r2SCAN meta-GGA predicts that MgMoPt6 in P4/mmm has a volume of 15.2 Å3/atom.